{"formula": "an extra O atom in amorphous W36Si14N50", "case": "in one cell, at the most stable site, with nearby atoms Si 1.63, W 2.02, W 2.21 Å away", "xc": "r²SCAN", "remark": "a learned potential made the glass", "frequency of the lowest of three localized O vibrations with the host held fixed [cm⁻¹]": 340, "second-highest of the three vibrational frequencies of O in the frozen host [cm⁻¹]": 473, "highest of the three O vibrational frequencies with host atoms fixed [cm⁻¹]": 818}
{"formula": "the reaction CCN* → CN* + C* on Ni-terminated δ-Ni2Si(100) (axes b < a < c)", "xc": "harmonic transition-state theory on RPBE//rev-vdW-DF2", "log₁₀ of the forward rate constant kf (s⁻¹) at 200 °C": 1.4, "log₁₀ of the forward rate constant kf (s⁻¹) at 300 °C": 3.5, "log₁₀ of the forward rate constant kf (s⁻¹) at 400 °C": 4.9, "common logarithm of the rate constant of the back reaction in s⁻¹ per site, at 300 °C and unit coverages": 2.3}
{"formula": "gaseous SbCl2", "case": "name: antimony dichloride", "xc": "ωB97M-V//ωB97X-D3(BJ)", "remark": "not checked against measurements; a ground state's spin is unsure", "adiabatic electron affinity [eV]": 1.88, "VDE of the anion [eV]": 2.00}
{"formula": "β-Si3N4", "sg": "P63/m", "case": "Pb on Si's site, net spin 1 μB at charge -1 and 0 μB at charge -2", "xc": "HSE06", "remark": "one charge is never the lowest (negative U); it has rearranged away from the named sites; such energies were too low in their lab check", "vertical transition energy for radiative electron capture, initial charge state -1 [eV]": 0.49, "vertical optical transition energy for electron ionization at q = -2 [eV]": 4.40, "Eem for hole capture at q = -2 (vertical, if radiative) [eV]": 1.37, "vertical valence-band-to-defect transition energy, initial charge -1 [eV]": 5.28}
{"formula": "B in place of one Si atom 4.5 Å below the Mo/Si-terminated tetragonal MoSi2(110) surface", "xc": "rev-vdW-DF2", "height of B relative to the top atomic plane of the clean surface [Å]": -4.59, "distance of B from the ideal lattice position [Å]": 0.16, "nearest-neighbor B–Si distance [Å]": 2.41, "nearest-neighbor B–Mo distance [Å]": 2.49, "atoms-in-molecules (AIM) charge of boron [e]": -0.52, "greatest distance moved by a host atom [Å]": 0.12}
{"formula": "C on O's site in a stack of monoclinic HfO2(010) between TiN(001) electrodes with 7.5 more O per nm²", "case": "1.0 Å from the electrode's outer plane at interface 1, at a site bonded to 1 Hf + 1 Ti, 9.4×10¹³ per cm²", "xc": "r²SCAN", "remark": "one site in one model; the defect moves or rebonds away from this site; only its sign was checked against measurements", "electron barrier shift (positive for an increase in effective work function) [eV]": -0.14}
{"formula": "bare TiN(100)", "case": "reaction [C2H3O2]* + Mo(MeCp)(CO)2(NO) → [C2H3O2]Mo(MeCp)(CO)(NO)* + CO (Mo(MeCp)(CO)2(NO) = dicarbonyl(methylcyclopentadienyl)(nitrosyl)molybdenum) at a full inhibitor layer of acetic acid (bound by AcOH → C2H3O2* + ½ H2; 5.6 per nm²), 1.78 nm² cell, gas at 10 Pa", "xc": "transition-state theory on rev-vdW-DF2//r2SCAN+rVV10", "remark": "not checked against measurements; a higher saddle may lie on the way; an unconfirmed saddle; other bonds change too; with estimated vibrations", "log10(k_−1/s⁻¹) for the reverse step at 250 °C": 9.6, "log10 of the reactive sticking coefficient at 250 °C": -27.0}
{"formula": "2×1-reconstructed Si(001), otherwise H-terminated", "case": "reaction SiH3* + H* → SiH2* + H2(g) (elimination from an adsorbed fragment; the group's H leaves with the other site's H) at the two atoms of one dimer (Ge-SiH3 and Ge-H), slab model with a 2.36 nm² lateral cell", "xc": "rev-vdW-DF2//r2SCAN+rVV10", "remark": "not checked against measurements; a structure isn't fully relaxed; its electronic state is in doubt; the path's product lies well above the lowest", "surface reaction energy excluding product desorption [eV]": 2.22, "energy required to desorb the gaseous product [eV]": 0.04}
{"formula": "4H-SiC", "case": "vacancy–O complex (Va(Si)–O(i)), 4H polytype, charge -1, spin 1/2, on the hexagonal site of Si, about Cs symmetry, nucleus: C with 3 Si at 1.82 to 1.84 Å, with the most spin", "xc": "HSE06", "A_iso(¹³C) [MHz]": 121, "¹³C anisotropic hyperfine parameter b (A∥ = a + 2b) [MHz]": 61.6, "atomic spin population (Voronoi partitioning) [electrons]": 0.677, "s-projected spin magnetization within the atom's PAW sphere [electrons]": 0.029, "spin-up minus spin-down p occupation in the atom's PAW sphere [electrons]": 0.349}
{"formula": "trivalent germanium defect (bonded to two Ge and one O) capped with F near the (001) Ge/SiO2 interface", "case": "0.6 Å from interface 1 on the Ge side", "xc": "HSE06", "remark": "one site in one model; shallow levels aren't counted; a lower structure may be missing", "Fermi-level-independent charge state within the band gap of Ge [e]": 0.00}
{"formula": "one F atom replacing one O atom in amorphous In-Ga-Zn oxide (In:Ga:Zn atomic ratio 10:1:1)", "case": "O site with d(O–Zn) = 2.03 Å and d(O–In) = 2.13, 2.16, 2.37 Å in the defect-free cell", "xc": "HSE06 (relaxed in HSE06)", "remark": "a learned potential made the glass; not checked against measurements; one site in one model", "transition level ε(+/-) measured down from the CBM [eV]": -0.64}
{"formula": "amorphous TiO2 with 4.1 OH per nm²", "case": "reaction O-H* + HfCp2Me2 → O-Hf(C5H5)Me2* + CpH (HfCp2Me2 = bis(cyclopentadienyl)dimethylhafnium), 1.46 nm² cell, gas at 10 Pa", "xc": "transition-state theory on rev-vdW-DF2//r2SCAN+rVV10", "remark": "this method missed its lab check on sticking probabilities; one patch of a glass that a learned potential made; with estimated vibrations", "decadic logarithm of the rate coefficient in s⁻¹ for reaction out of the adsorbed state at 250 °C": 2.0}
{"formula": "amorphous organosilicate dielectric (SiCOH) with a CH2 bridge fraction of 0.25 (model composition Si32C16O48H32)", "case": "reaction Si-O + H2O → Si-OH + H-O of one molecule with one Si-O bond, one bond selected for low ETS, r = 1.63 Å, θ(Si–O–Si) = 138°, nearest neighbors of attacked Si: 3 O and 1 C, of leaving O: 2 Si", "xc": "r2SCAN+rVV10", "remark": "this method missed its lab check on reaction energies; the glass is a bond-switching model", "energy change on reaction, starting from the free gas and the gas-free glass (negative when favoured) [eV]": -0.27}
{"formula": "bcc-Mo Σ5 (001) twist grain boundary containing Si", "case": "substitutional solute on the Mo site, 1.01 atoms nm⁻²", "xc": "LAK + Landauer transport", "remark": "the same calculation in r2SCAN missed its lab check on pure metals' clean boundaries; may not be converged", "ΔγGB (specific resistance change from the clean GB) [fΩ m²]": 0.030, "AR [fΩ m²]": 1.22, "average electron reflection coefficient [%]": 59.3, "ballistic Landauer conductance per unit area [×10¹⁵ S/m²]": 0.4869}
{"formula": "a shorted capacitor of wurtzite Al0.75Sc0.25N (0001) between N-ended ZrN(111) electrodes", "case": "8 cation planes thick, ordered alloy with zigzag chains of the rarer cation, rock-salt ZrN strained to fit the film, single domain", "xc": "LDA on r2SCAN+rVV10 geometries", "remark": "not checked against measurements; an electrode reconstructed; an interface reacted", "electric field across the film thickness (negative when opposing the polarisation) [MV/cm]": -2.8}
{"formula": "one Sb interstitial in organosilicate glass (SiCOH) with one CH3 per Si", "case": "in charge state +1, EF = (E_VBM + E_CBM)/2, averaged over the most favourable site per cell", "xc": "PBEsol on r2SCAN geometries", "remark": "not checked against measurements; the glass is a bond-switching model", "solution energy relative to bulk Sb [eV]": 2.98, "solution energy (atomic Sb reference) [eV]": -0.12}